Simulation summary

crystal, symmetry, system, method, remark, result
pair of neutral C and Y atoms in vacuum, -, "lowest-energy state found, with respect to the isolated atoms", scalar-relativistic ωB97M-V, not checked against measurements, E_int at R = 0.125 Å 10893.1 eV; E_int at R = 0.15 Å 7857.2 eV; E_int at R = 0.2 Å 4571.3 eV; E_int at R = 0.25 Å 2965.9 eV; E_int at R = 0.3 Å 2000.3 eV; E_int at R = 0.35 Å 1374.2 eV
bixbyite diindium trioxide, Ia-3, "Nb at the In position, q = +2, 6-fold coordinated In site, host In–O bond lengths 2.13–2.23 Å", r2SCAN, "such values missed their lab check, which had only other elements", "initial-state ΔEB(In 3d) w.r.t. perfect crystal (avg. of 4 atoms at r = 3.4 Å from defect center, lower-valued of 2 site types at this r) 0.76 eV; mean In 3d BE shift vs. defect-free bulk in the initial-state approximation (2 atoms 3.4 Å from the defect centre, higher-valued of 2 groups at this distance) 0.85 eV; initial-state In 3d core-level shift ΔEB with respect to the perfect crystal for the atom at 3.8 Å from the defect centre 0.68 eV"
amorphous SiOCN with 11% H (modelled as Si40O40N18C10H14), -, "one CO2 molecule, at one cell's bottleneck, in a ring of 8 Si, 1 C, 1 N and 6 O atoms, centred 1.93 Å from the nearest atom of the undisturbed glass, closest contact O to O 2.40 Å", transition-state theory on r2SCAN+rVV10, "not checked against measurements; the glass is a bond-switching model; for the intact gas, which may also react with the glass; uncertain by an order of magnitude or more; a real film may be far more permeable", "log₁₀ gas permeability in mol·m/(m²·s·Pa), that cell, dilute limit, 200 °C -34.7; log₁₀ gas permeability in mol·m/(m²·s·Pa), that cell, dilute limit, 400 °C -29.2"
(11-23)[1-100] symmetric tilt GB in hcp Zr, -, -, r2SCAN, this method missed its lab check; a lower structure may exist, grain-boundary energy γGB 0.68 J/m²; excess volume per unit area 0.14 Å
reaction AlBr3(g) + e⁻ → AlBr2⁻(g) + Br(g), -, -, PBE0-D3(BJ)//ωB97X-D3(BJ), not checked against measurements, thermochemical threshold at 0 K 1.71 eV
amorphous MoO3 with 4.1 OH per nm² (a model of molybdenum's native oxide), -, "trimethoxy(propyl)silane adsorbed, 1.46 nm² cell", r2SCAN+rVV10, one patch of a glass that a learned potential made, minimum O(molecule)–H(surface) distance 1.52 Å; net molecular charge in the adsorbed state (Bader partitioning) 0.09 e
cubic diamond (carbon), -, "diffusion of interstitial O, path: the lowest for long-range travel, charge 0", HSE06, -, barrier height for migration 3.11 eV
Rh vacancy at the Si-terminated RhSi(001) surface (MnP structure), -, "bulk-terminated, minimum-surface-energy termination", RPBE + transition-state theory with r2SCAN vibrations, the same calculation in r2SCAN missed its lab check on pure metals' adatoms; a lower path may exist; may depend on the cell's size; this ideal face wouldn't be stable in equilibrium, log10[Dd (cm²/s)] across [010] at T = 300 °C -11.5
"Si0.5Ge0.5(100), with OH on each dimer's Si and H on its Ge, on alternate sides of the row, after replacing 0.8 OH per nm² by Cl", -, 1.23 nm² cell, r2SCAN+rVV10, from a provisional projection; one random arrangement of the alloy, "mean ICOHP of the intact back bonds to Ge, Si before the modification (surface Ge bonded to 1 Cl of the added atoms) -5.14 eV; mean ICOHP of the intact back bonds to Ge, Si after the modification (surface Ge bonded to 1 Cl of the added atoms) -5.16 eV"
the aqueous equilibrium [In(H2O)6]³⁺ + C4H13N3 ⇌ [In(C4H13N3)(H2O)3]³⁺ + 3 H2O, -, "ligand, in any protonation state: diethylenetriamine", ωB97M-V/C-PCM//B3LYP-D4 with no outer waters, the same calculation in ωB97M-V/SMD missed its lab check, log10 of the stability constant at 25 °C 32.9
cubic germanium, Fd-3m, "shear plane (111), shear direction [11-2], constant isotropic confining pressure 8 GPa, all other stresses relaxed, stress and strain zeroed after pressurization", r2SCAN, not checked against measurements, ideal shear strength (first maximum of the true stress) 5.71 GPa; engineering shear strain at peak shear stress 24.5 %
AlMe2(OiPr) adsorbed on bare RuAl(110), -, "non-dissociative adsorption, θ = 1.00 nm⁻²", r2SCAN+rVV10, "this method missed its lab check; counts from the monomer, though the vapour can be largely dimers; at best metastable, as a reacted form is lower in r2SCAN+rVV10", "adsorption energy, defined as E(adsorbate/surface) − E(surface) − E(free adsorbate) -2.82 eV"